Formula; Symmetry; Functional; Result
HfPtZn2; Cmcm; r²SCAN; "real part of the dielectric function at 633 nm -2.0; imaginary part of the dielectric constant at a wavelength of 633 nm 15"
ZrSe₂IBr; No. 2; r²SCAN+rVV10; "electric field gradient V_zz at Zr 1.79 ×10²¹ V/m²; η of the EFG at Zr 0.89; Zr NQCC (absolute value) 7.63 MHz; maximum zirconium nuclear quadrupole resonance (NQR) frequency 2.05 MHz; electric field gradient V_zz at I -28.4 ×10²¹ V/m²; η of the EFG at I 0.63"